| Crystal | Space group | Method | Result | measured |
|---|---|---|---|---|
| gallium(I) bromide | Cmcm | r2SCAN+D4 | ρ 4.64 g/cm³; formation energy with respect to competing phases 122 meV per atom | - |
| HoLiS2 | P-421m | r2SCAN+rVV10 | ρ 4.73 g/cm³; formation energy with respect to competing phases 50 meV per atom | - |
| AuCs6ORb3 | Ama2 | r2SCAN meta-GGA | ρ 2.54 g/cm³; formation energy with respect to competing phases 45 meV per atom; E_coh per atom 1.50 eV atom⁻¹; electronic density of states at the Fermi level N(EF) 0.34 per eV per atom | - |
| In4RaSe7 | P31 | r2SCAN meta-GGA | ρ 5.35 g/cm³; formation energy with respect to competing phases 28 meV per atom; E_coh per atom 3.38 eV atom⁻¹ | - |
| Nb2Pb2Te | P4/nmm | r2SCAN+rVV10 | ρ 9.56 g/cm³; formation energy with respect to competing phases 24 meV per atom; E_coh per atom 4.64 eV atom⁻¹; electronic density of states at the Fermi level N(EF) 0.54 per eV per atom | - |
| aluminum antimonide | Cm | r2SCAN+rVV10 | ρ 4.12 g/cm³; formation energy with respect to competing phases 120 meV per atom; E_coh per atom 3.39 eV atom⁻¹ | AlSb (F-43m): cohesive energy 160 kcal/mol; AlSb (zinc blende, F-43m): density 4.2775 g/cm³ (300 K, X-ray density) |
| Br3Cl4LiNb3Sb | P3m1 | r2SCAN+rVV10 | ρ 4.47 g/cm³; formation energy with respect to competing phases 134 meV per atom; E_coh per atom 4.10 eV atom⁻¹ | - |
| InPd2Pm | Fm-3m | r2SCAN meta-GGA | ρ 9.74 g/cm³; formation energy with respect to competing phases 57 meV per atom; electronic density of states at the Fermi level N(EF) 0.58 per eV per atom | - |
| MoO4Sr2 | Immm | r2SCAN+U | ρ 5.56 g/cm³; formation energy with respect to competing phases 6 meV per atom; electronic density of states at the Fermi level N(EF) 0.10 per eV per atom | - |
| AlAuTe2 | Ibam | r2SCAN+rVV10 | ρ 6.80 g/cm³; formation energy with respect to competing phases 7 meV per atom; E_coh per atom 3.48 eV atom⁻¹ | - |
| ScTiCu3 | I4mm | r2SCAN meta-GGA | ρ 6.42 g/cm³; formation energy with respect to competing phases 52 meV per atom; E_coh per atom 4.23 eV atom⁻¹; electronic density of states at the Fermi level N(EF) 0.61 per eV per atom | - |
| CsHf3Bi4Sb | P6/mmm | r2SCAN meta-GGA | ρ 8.91 g/cm³; formation energy with respect to competing phases 10 meV per atom; E_coh per atom 3.88 eV atom⁻¹; electronic density of states at the Fermi level N(EF) 0.43 per eV per atom | - |